Task: estimate the DFT-r2SCAN result for Bi₂HgO₄ (space group #12).
Answer: V/N 18.7 Å^3/atom

Task: estimate the AK13 result for NaK₂NF₆ (space group #225).
Answer: average electron effective mass 2.83 m0

Task: estimate the DFT (LDA) result for Hg2Cd3S3Te2 (space group R3m) (remark: doubtful: it includes the strain energy of another functional's geometry).
Answer: ΔE_f -0.34 eV per atom

Q: What does DFT-HSE06 give for TaCu (space group Cmcm)?
A: The polycrystalline shear wave velocity is 1.873 km s⁻¹ and the Debye temperature Θ_D from the average sound velocity is 254.9 K.

Q: What does DFT-HSE06 give for Ga₅Sb₃N₅As₃ (space group #6)?
A: The computed energy band gap is 0.00 eV.

Task: estimate the rev-vdW-DF2 result for CO2-III (space group Cmce).
Answer: computed energy band gap 6.39 eV

Q: What does r2SCAN+SOC give for In₂Ru₃B₂ (space group #65)?
A: The V/N is 13.1 Å^3/atom.

Task: estimate the PET-MAD-S 1.6 (machine-learned potential) result for BaAl2S4 (space group I422).
Answer: G_VRH 22.04 GPa, E_VRH 54.83 GPa, elastic stiffness coefficient c11 58.29 GPa, elastic stiffness coefficient c12 19.23 GPa, elastic stiffness coefficient c13 16.79 GPa and elastic stiffness coefficient c33 108.7 GPa